compound & system & method & result \\
\hline
transition state of the gas-phase abstraction Rh(acac)(cod) + CH3 → Rh(CH3C(O)CHC(CH2)O)(cod) + CH4 & doublet path; acac: acetylacetonate, cod: 1,5-cyclooctadiene & ωB97X-D3(BJ) & magnitude of the imaginary vibrational frequency 1657 1/cm; sum of Hirshfeld charges on the atoms of the first reactant -0.02 e; net unpaired spin population on the atoms from the first reactant 0.46 \\
transition state of the gas-phase oxygen transfer Ir(acac)(cod) + N2O → IrO(acac)(cod) + N2 & triplet path; acac: acetylacetonate, cod: 1,5-cyclooctadiene & ωB97X-D3(BJ) & magnitude of the imaginary vibrational frequency 494 1/cm; sum of Hirshfeld charges on the atoms of the first reactant 0.37 e; net unpaired spin population on the atoms from the first reactant 0.83 \\
transition structure for Pt(C$_2$H$_5$)(CH$_3$)$_2$I(CO)$_2$ formation from Pt(CH$_3$)$_2$(CO)$_2$ and CH$_3$CH$_2$I by gas-phase oxidative addition & on the singlet potential energy surface & ωB97X-D3(BJ) & magnitude of the imaginary vibrational frequency 449 1/cm; sum of Hirshfeld charges on the atoms of the first reactant 0.05 e \\
transition state of the gas-phase protolysis Al(CH3CH(CH3)O)(CH3)F + HF → Al(CH3CH(CH3)O)F2 + CH4 & on the singlet potential energy surface & ωB97X-D3(BJ) & magnitude of the imaginary vibrational frequency 593 1/cm; sum of Hirshfeld charges on the atoms of the first reactant -0.04 e \\
the transition state of the gas-phase oxidative addition IrCl3 + SiH2Cl2 → IrH(SiHCl2)Cl3 & triplet path, step 2 of 2 & ωB97X-D3(BJ) & magnitude of the imaginary vibrational frequency 444 1/cm; sum of Hirshfeld charges on the atoms of the first reactant -0.20 e; net unpaired spin population on the atoms from the first reactant 1.86 \\
transition state of the gas-phase oxygen transfer Rh(MeCp) + N2O → RhO(MeCp) + N2 & triplet pathway & ωB97X-D3(BJ) & magnitude of the imaginary vibrational frequency 613 1/cm; length of the extra rhodium-nitrogen bond connecting the two reaction partners 2.26 Å; bond order (Mayer) of the additional Rh···N bonding interaction between the reactants 0.34; sum of Hirshfeld charges on the atoms of the first reactant 0.35 e; net unpaired spin population on the atoms from the first reactant 1.02 \\
transition state for the gas-phase protolysis reaction Hf(CH$_3$O)$_4$ + CH$_3$SH → Hf(CH$_3$O)$_3$(CH$_3$S) + CH$_3$OH & on the singlet potential energy surface & ωB97X-D3(BJ) & magnitude of the imaginary vibrational frequency 960 1/cm; sum of Hirshfeld charges on the atoms of the first reactant 0.01 e \\
gas-phase addition TS for OsO$_4$ + H$_2$S → OsO$_3$(OH)(SH) & on the singlet potential energy surface & ωB97X-D3(BJ) & magnitude of the imaginary vibrational frequency 1515 1/cm; sum of Hirshfeld charges on the atoms of the first reactant -0.01 e \\
NbF$_5$ + BBr$_3$ → NbBrF$_4$ + BBr$_2$F ligand-exchange transition state in the gas phase & on the singlet potential energy surface & ωB97X-D3(BJ) & magnitude of the imaginary vibrational frequency 235 1/cm; sum of Hirshfeld charges on the atoms of the first reactant -0.07 e \\
the transition state of the gas-phase addition MoO2(acac)2 + HI → MoO(acac)2(OH)I & singlet path; acac: acetylacetonate & ωB97X-D3(BJ) & magnitude of the imaginary vibrational frequency 142 1/cm; sum of Hirshfeld charges on the atoms of the first reactant 0.36 e \\
TaBr$_5$ + SiH$_2$I$_2$ → TaBr$_4$I + SiH$_2$BrI ligand-exchange transition state in the gas phase & on the singlet potential energy surface & ωB97X-D3(BJ) & magnitude of the imaginary vibrational frequency 98 1/cm; sum of Hirshfeld charges on the atoms of the first reactant -0.01 e \\
InCl$_3$ + BBr$_3$ → InBrCl$_2$ + BBr$_2$Cl ligand-exchange transition state in the gas phase & S = 0 pathway, step 2 of 2 & ωB97X-D3(BJ) & magnitude of the imaginary vibrational frequency 106 1/cm; sum of Hirshfeld charges on the atoms of the first reactant 0.08 e \\